Computed values

With WC, we obtain for TiMo3N4 [P63/mmc] an average DOS within approximately ±0.4 eV of the Fermi level of 0.453 states/eV per atom.
With vdW-DF-cx, we obtain for a neutral B interstitial in rock-salt ZrN [Fm-3m] (32-atom cell) an average DOS within approximately ±0.4 eV of the Fermi level of 0.292 states/eV per atom.
With PBE+D3(BJ), we obtain for phosphorus at the sulfur position in rhombohedral NbSSe [R3m, rhombohedral] (14.3% P) an average DOS within approximately ±0.4 eV of the Fermi level of 0.502 states/eV per atom.
Calculations on hexagonal TiNbAlC [P-6m2, hexagonal] with LAK yield an average DOS within approximately ±0.4 eV of the Fermi level of 0.316 states/eV per atom.
With PBE, we obtain for Li substituting for Fe in bcc Fe [Im-3m] (3.12% Li) an average DOS within approximately ±0.4 eV of the Fermi level of 0.953 states/eV per atom, an electron spin polarization in an energy window around EF of 22.35 %, a cell spin magnetic moment of 67.51 Bohr magnetons and a largest local spin magnetic moment μ_spin of 2.228 Bohr magnetons.
With PBE, we obtain for bismuth at the germanium position (site 2 of 7) in trigonal Ge7C [P3m1, trigonal] (3.57% Bi) an average DOS within approximately ±0.4 eV of the Fermi level of 0.162 states/eV per atom.
With LDA, we obtain for As substituting for P (site 4 of 5) in TaWMo3P5 [P3m1] (1 in 20) an average DOS within approximately ±0.4 eV of the Fermi level of 0.407 states/eV per atom.
Calculations on Sr2PdAu3Ge4 [C222] with vdW-DF-cx yield an average DOS within approximately ±0.4 eV of the Fermi level of 0.375 states/eV per atom.
With PBE, we obtain for a neutral silicon vacancy defect (site 2 of 2) in orthorhombic NbTi3Si4 [Pmmm, orthorhombic] (under -1.2% of biaxial strain in the (001) plane (on the ordered crystal's own axes), 32-atom cell) an average DOS within approximately ±0.4 eV of the Fermi level of 0.637 states/eV per atom.
Calculations on cadmium at the indium position in orthorhombic In2Ga4P3Sb3 [Pmm2, orthorhombic] (1 in 4) with PBEsol yield an average DOS within approximately ±0.4 eV of the Fermi level of 0.103 states/eV per atom.
Calculations on neutral antisite gold on the sodium sublattice (next to 4 Na and 4 Sn) in cubic Na2AuSn [F-43m, cubic] (32-atom cell) with r²SCAN yield an average DOS within approximately ±0.4 eV of the Fermi level of 0.303 states/eV per atom.
Calculations on Sn substituting for Sb in CaZn2Sb2 [P-3m1] (1 in 12) with PBEsol yield an average DOS within approximately ±0.4 eV of the Fermi level of 0.116 states/eV per atom.
With PBE+D3(BJ), we obtain for a neutral interstitial hydrogen atom in α-TiCl3 (32-atom cell) an average DOS within approximately ±0.4 eV of the Fermi level of 0.467 states/eV per atom, an electron spin polarization in an energy window around EF of 85.09 %, a cell spin magnetic moment of 7 Bohr magnetons and a largest local spin magnetic moment μ_spin of 0.728 Bohr magnetons.
Calculations on a neutral barium vacancy defect (site 1 of 2) in 4H-BaRuO3 [P6_3/mmc, hexagonal] (40-atom cell) with PBEsol (remark: doubtful) yield an average DOS within approximately ±0.4 eV of the Fermi level of 0.590 states/eV per atom.
With r²SCAN, we obtain for a neutral manganese vacancy defect in orthorhombic MnP [Pnma, orthorhombic] (32-atom cell) an average DOS within approximately ±0.4 eV of the Fermi level of 0.451 states/eV per atom, an electron spin polarization in an energy window around EF of -40.25 %, a cell spin magnetic moment of 21.06 Bohr magnetons and a largest local spin magnetic moment μ_spin of 1.941 Bohr magnetons.
With r²SCAN, we obtain for molybdenum at the chromium position in tetragonal NbCrN [P4/nmm, tetragonal] (1 in 8) an average DOS within approximately ±0.4 eV of the Fermi level of 0.354 states/eV per atom.
Calculations on orthorhombic Ru2PSb [Pmn2_1, orthorhombic] with PBE yield an average DOS within approximately ±0.4 eV of the Fermi level of 0.584 states/eV per atom.
Calculations on nitrogen at the oxygen position (site 1 of 8) in monoclinic MoCr3O8 [Pm, monoclinic] (6.25% N) with r²SCAN (remark: doubtful: the cells may differ in a second way, such as a distortion that only some of them made, so their differences needn't come from the stated change) yield an average DOS within approximately ±0.4 eV of the Fermi level of 0.260 states/eV per atom, an electron spin polarization in an energy window around EF of 75.02 %, a cell spin magnetic moment of 13.09 Bohr magnetons and a largest local spin magnetic moment μ_spin of 2.104 Bohr magnetons.
With PBEsol, we obtain for fluorine at the oxygen position in rutile-type RhO2 (1 in 16) an average DOS within approximately ±0.4 eV of the Fermi level of 0.601 states/eV per atom.
With rev-vdW-DF2, we obtain for tantalum at the titanium position in 1T-TiS2 (1 in 9) (remark: doubtful) an average DOS within approximately ±0.4 eV of the Fermi level of 0.262 states/eV per atom.
Calculations on bismuth at the tungsten position in trigonal WMo3N4 [P-3m1, trigonal] (1 in 4) with PBEsol yield an average DOS within approximately ±0.4 eV of the Fermi level of 0.412 states/eV per atom.
Calculations on hexagonal WVSe4 [P-6m2, hexagonal] with PBE+D3(BJ) yield an average DOS within approximately ±0.4 eV of the Fermi level of 0.293 states/eV per atom, an electron spin polarization in an energy window around EF of -19.88 % and a largest local spin magnetic moment μ_spin of 0.838 Bohr magnetons.
Calculations on V6Ni16Si7 G-phase with PBE yield an average DOS within approximately ±0.4 eV of the Fermi level of 0.931 states/eV per atom, an electron spin polarization in an energy window around EF of 19.47 % and a largest local spin magnetic moment μ_spin of 0.902 Bohr magnetons.
With PBEsol, we obtain for manganese at the iron position in monoclinic FeCoB2 [P2_1/m, monoclinic] (12.5% Mn) an average DOS within approximately ±0.4 eV of the Fermi level of 0.692 states/eV per atom, an electron spin polarization in an energy window around EF of -48.53 %, a cell spin magnetic moment of 8.964 Bohr magnetons and a largest local spin magnetic moment μ_spin of 1.573 Bohr magnetons.